Computed values

formula & system & theory & remark & equilibrium charge state over the entire bandgap of amorphous In$_3$GaZn$_2$O$_8$ [e] \\
\hline
O vacancy near the amorphous Al$_2$O$_3$/amorphous In$_3$GaZn$_2$O$_8$ interface & depth in a-Al$_2$O$_3$ = 0.4 Å, relative to interface 2 & r2SCAN & one site in one model; shallow levels aren't counted; a nearby site is lower; a lower state of another sort isn't counted; includes a wider rearrangement of the stack; a lower structure may be missing & 2 \\
O vacancy near the amorphous HfO$_2$/amorphous In$_3$GaZn$_2$O$_8$ interface & interface 1, depth 5.0 Å into a-In$_3$GaZn$_2$O$_8$, CN(Ga) = 3, CN(Zn) = 1 & TASK & one site in one model; shallow levels aren't counted; the defect moves or rebonds away from this site; a lower structure may be missing & 2 \\